Computed values

| Crystal | Space group | Case | observed | Method | Remark | Result |
|---|---|---|---|---|---|---|
| Pb7SnS8 | Fm-3m | - | - | HSE06 | - | theoretical smallest direct gap 0.408 eV; hole mass (harmonic mean over directions) 0.100 m_e |
| Al2In3N5 | C2/m, #12 | - | Al0.40In0.60N (alloy, P63mc): optical gap = 2.3 eV (film, 298 K, apparent gap, high residual carrier concentration, optical transmittance) | PBEsol+D3(BJ) | - | theoretical smallest direct gap 1.464 eV |
| Hg5MgTe6 | P3m1, #156 | uniaxially strained by +1.5% along [11-20], zero transverse strain | - | PBEsol+D3(BJ) | - | theoretical smallest direct gap 0.201 eV |
| GeSi5 | P-3m1 | +2% uniaxial strain along [0001] | - | LDA (VWN) | - | theoretical smallest direct gap 1.019 eV |
| ScHg2RbTe4 | I222, #23 | - | - | evGW@r²SCAN | - | theoretical smallest direct gap 3.340 eV |
| PbRb2Te2 | Ibam, #72 | - | - | ωB97X | - | theoretical smallest direct gap 5.510 eV |
| C16H8F6O6S2 | P-1, #2 | - | - | PBEsol+D3(BJ) | - | theoretical smallest direct gap 2.017 eV |
| Li4Sr4Bi3Sb | I4mm | - | - | HSE06 | - | theoretical smallest direct gap 1.197 eV; hole mass (harmonic mean over directions) 0.211 m_e |
| NOF | P2_12_12_1, #19 | - | - | rVV10 | - | theoretical smallest direct gap 2.994 eV |
| BaLi2SiSe4 | I-42m, #121 | - | band gap = 2.47 eV (tetragonal) | HSE06 | - | theoretical smallest direct gap 2.876 eV |
| WMo3Zr2O16 | P1, #1 | - | - | LDA | - | theoretical smallest direct gap 2.902 eV |
| Ag2AsPO6 | C2/m | - | - | vdW-DF-cx | - | theoretical smallest direct gap 1.322 eV |
| Te2Se | R3m, #160 | biaxially strained by +2.4% in the (0001) plane | - | M05-2X | - | theoretical smallest direct gap 2.561 eV |
| HgAs2 | Pna2_1, #33 | - | - | r2SCAN | - | theoretical smallest direct gap 0.617 eV |
| ZnK2GeSe4 | P4/nbm, #125 | at the lattice parameters of Rb2ZnGeSe4 | - | AK13 | - | theoretical smallest direct gap 2.535 eV |
| C6H8N10O10 | P-1 | -1.6% biaxial strain in the (010) plane | - | B3PW91 | - | theoretical smallest direct gap 3.914 eV |
| Mg2CuGaSe4 | I-4 | - | - | r²SCAN+D3(BJ) | - | theoretical smallest direct gap 1.526 eV |
| Cl | I-43m | - | - | HSE06+D3 | doubtful: two programs disagree under rev-vdW-DF2 | theoretical smallest direct gap 3.776 eV |
| C18H4F4N4S4 | P-1, #2 | under 3 GPa | - | HSE06+D3 | - | theoretical smallest direct gap 2.142 eV; hole mass (harmonic mean over directions) 1.374 m_e |
| calcium ferrite-type CaAl2O4 | Pnma | -3% biaxial strain in the (001) plane | - | PBEsol | - | theoretical smallest direct gap 4.590 eV |
| GaAlN2 | Cm | -0.75% biaxial strain in the (100) plane | - | AM05 | - | theoretical smallest direct gap 3.092 eV |
| Hf3SSe3Te2 | Cm, #8 | +1.6% biaxial strain in (100), no Poisson relaxation | - | HSE06+D3(BJ) | - | theoretical smallest direct gap 0.923 eV |
| 3R-AgScO2 | - | - | - | B3PW91 | - | theoretical smallest direct gap 4.545 eV |
| B2AsBi | R3m, #160 | +1% axial strain in the [11-20] direction | - | LDA | - | theoretical smallest direct gap 0.221 eV |